First-principles data

| formula | symmetry | theory | energy separation between the highest and second-highest valence bands at the VBM k-point [eV] |
|---|---|---|---|
| CaSb2O4 | P42/mbc | a calculation of effective masses (r2SCAN on HSE06's structure, without spin-orbit coupling) | 0.00 |
| InGa2AlO6 | Pna21 | r2SCAN+rVV10 | 0.04 |
| Lu2BaO4 | Pnma | a calculation of effective masses (r2SCAN on HSE06's structure, without spin-orbit coupling) | 0.06 |